{"formula": "TaNbC2", "sg": "P4/mmm", "case": "neutral Ta-on-Nb antisite, 32-atom cell", "xc": "PBE", "average DOS within approximately ±0.4 eV of the Fermi level [states/eV per atom]": 0.330}
{"formula": "NiCoRuGe6", "sg": "P3m1", "case": "As_Ge center (next to 1 Co, 6 Ge and 3 Ru), 1/24 substitution", "xc": "PBE", "average DOS within approximately ±0.4 eV of the Fermi level [states/eV per atom]": 0.479}